DFT results

wurtz-kesterite Ag2FeSiS4, 90° spin spiral by AM05 -> density of states within about 0.4 eV of the Fermi energy 0.347 states/eV per atom, largest single-site spin moment (m_max) 3.227 μB, total energy with respect to the ferromagnetically initialised state -8.760 meV per Fe atom
CO2 (R-3m) by DD-PBE0 (remark: doubtful: the result may have an error that comes from the set-up or the analysis) -> E_onset (α = 10 μm⁻¹) 13.06 eV, power reflection coefficient at 589 nm 2.954 %, refractive index at a wavelength of 589 nm 1.415, refractive index at a wavelength of 193 nm 1.472; vs experiment: CO2 (solid, Pa-3): refractive index 1.41 (at 589 nm)
Ir6Al5Si (Cmmm) by BLYP (remark: doubtful: it includes the strain energy of another functional's geometry) -> E_form -0.75 eV per atom
Al5Sb3Se3 (Pmm2) by LDA -> calculated band gap E_g 0.72 eV